{"compound": "D024 HfPd₃", "method": "r2SCAN meta-GGA", "crystal cohesive energy [eV/atom]": 5.57}
{"compound": "La₅Si₃", "space_group": "I4/mcm", "method": "r2SCAN+rVV10", "crystal cohesive energy [eV/atom]": 5.14}
{"compound": "monoclinic thallium gallium diselenide", "method": "r2SCAN+rVV10", "crystal cohesive energy [eV/atom]": 3.37}
{"compound": "Mn₃B₄", "space_group": "Immm", "method": "r2SCAN+rVV10", "crystal cohesive energy [eV/atom]": 5.50}
{"compound": "lutetium monosilicide (LuSi)", "space_group": "Cmcm", "method": "r2SCAN meta-GGA", "crystal cohesive energy [eV/atom]": 5.33}
{"compound": "Hf₂Au", "space_group": "I4/mmm", "method": "r2SCAN meta-GGA", "crystal cohesive energy [eV/atom]": 5.84}
{"compound": "orthorhombic beryllium silicon nitride", "space_group": "Pna2₁", "method": "r2SCAN+rVV10", "crystal cohesive energy [eV/atom]": 6.03}
{"compound": "half-Heusler hafnium nickel tin", "method": "r2SCAN+rVV10", "crystal cohesive energy [eV/atom]": 5.72}
{"compound": "rock-salt barium sulfide", "space_group": "Fm3̄m", "method": "r2SCAN meta-GGA", "crystal cohesive energy [eV/atom]": 4.92, "lab value": "cohesive energy = 918 kJ/mol, or 4.76 eV per atom (heats of formation)"}
{"compound": "half-Heusler zirconium nickel tin", "space_group": "F4̄3m", "method": "r2SCAN+rVV10", "crystal cohesive energy [eV/atom]": 5.56}
{"compound": "calcium metavanadate (CaV₂O₆)", "space_group": "C2/m", "method": "r2SCAN meta-GGA", "crystal cohesive energy [eV/atom]": 5.97}
{"compound": "NbMn₂ Laves phase", "method": "r2SCAN+rVV10", "crystal cohesive energy [eV/atom]": 4.63}